We ran r2SCAN+rVV10 on BaLuYSn2Se (space group Amm2) and found that its mass density is 6.86 g/cm^3, its formation energy ΔEcp relative to the most competing phases is 105 meV per atom, its atomisation energy per atom is 4.71 eV per atom and its Fermi-level density of states is 0.47 per eV per atom. We ran DFT-r2SCAN on a (11-20) slab of Mg2TiO3 (space group R3m) and found that its IP is 3.20 eV. We ran r2SCAN+rVV10 on Al2Ge5O13 (space group P-1) and found that its shear modulus is 146 GPa and its Young's modulus is 367 GPa. We ran r2SCAN+rVV10 on Zr2TiTe2 (space group I4/mmm) and found that its shear modulus is 32 GPa and its Young's modulus is 80 GPa. When a (0 1 1) slab of SrAl2C2 (space group Fddd) is calculated with DFT-r2SCAN, the surface energy is 1.36 J m⁻². We ran DFT-r2SCAN on ScIn3(PO4)4 (space group P-4m2) and found that its mass density is 4.89 g/cm^3, its formation energy ΔEcp relative to the most competing phases is 28 meV per atom and its atomisation energy per atom is 5.38 eV per atom. We ran r2SCAN+U+rVV10 on a (1 0 -3) slab of Ba2VI6 (space group P21/c) and found that its surface energy is 0.31 J m⁻². When a (1 2 0) slab of Cs3RbPtTe (space group Pmn21) is calculated with r2SCAN+rVV10, the surface energy is 0.32 J m⁻². We ran DFT-HSE06 on Be2AlSbTe2 (space group Imm2) and found that its theoretical minimum direct band gap is 2.06 eV and its theoretical band gap with SOC is 1.79 eV. We ran DFT-PBEsol on Rh7AsP3 (space group I4/mmm) and found that its mass density is 8.96 g/cm^3, its formation energy ΔEcp relative to the most competing phases is 45 meV per atom and its Fermi-level density of states is 0.33 per eV per atom. We ran r2SCAN+rVV10 on Na3Zn4InF12 (space group R3) and found that its formation energy ΔEcp relative to the most competing phases is 28 meV per atom. We ran HSE06, as a correction to r2SCAN+rVV10 on a (0 0 1) slab of ScI4 (space group P-1) and found that its HSE06 ionisation potential (IP) for the lowest-energy facet is 6.80 eV and its HSE06 electron affinity is 4.65 eV. When Fe8Co16BeSn7 (space group Fm-3m) is calculated with DFT-r2SCAN, the shear modulus is 88 GPa and the Young's modulus is 228 GPa. We ran DFT-r2SCAN on NaAg3Ru4O12 (space group R-3m) and found that its E_form is -0.91 eV per atom. We ran r2SCAN+rVV10 on a (0001) slab of RbY2BiTe2 (space group P-3m1) and found that its surface energy is 0.50 J m⁻². We ran DFT-r2SCAN on a (1 0 1) slab of FeNiAl2 (space group P4/mmm) and found that its work function Φ is 4.64 eV.